Calculated properties

At the GFN1-xTB (tight binding) level, CoNiSi4 (P4/mmm) (+2% biaxial strain in the (001) plane, other dimensions held) shows a strain energy per atom of 9.053 meV/atom and an average in-plane stress (tensile positive) of 4.805 GPa. According to SevenNet-0 (machine-learned potential), a nanosheet of PtTe has a lowest optical phonon frequency at Γ (imaginary shown as negative) of 67.03 cm⁻¹. At the PBE level, a sheet of ZrSnTe4 shows a cell length a of 3.978 Å, a b of 7.264 Å, an average nearest-neighbor distance of 2.923 Å, a z_max − z_min of the atomic positions of 3.574 Å, a min. Zr–1NN distance of 2.909 Å and a maximum first-shell Zr–neighbour separation r_max of 2.921 Å. According to r2SCAN, galaxite (manganese aluminum oxide) (remark: not the ground state) has a density ρ of 4.172 g/cm³, an average nearest-neighbor distance of 1.936 Å, a cell length a of 8.196 Å and an average Al-site bond length (6 nearest neighbors) of 1.924 Å. Measurements on it find a density of 4.03 g/cm³ (galaxite, given as specific gravity) and a = 8.207 Å (spinel, prepared in N2-H2, inversion parameter 0.042). According to LDA, W2MoS6 (P3m1) (remark: doubtful: it includes the strain energy of another functional's geometry) has a formation energy per atom of -1.0 eV per atom. According to LDA, NaMoSe3 (Pm-3m) has a density ρ of 4.997 g/cm³, an average nearest-neighbor distance of 2.657 Å, a cell length a of 4.908 Å and an average Se-site bond length (2 nearest neighbors) of 2.454 Å. At the PBE level, AuHgPb8 (C222) (+1.5% biaxial strain in the (010) plane) shows a calculated bandgap of 0.0 eV. At the PET-OMat-S (machine-learned potential) level, WRuIr2O8 (Cmmm) (remark: without LO-TO splitting) shows a maximum zone-center phonon frequency (no LO-TO splitting) of 833 cm⁻¹.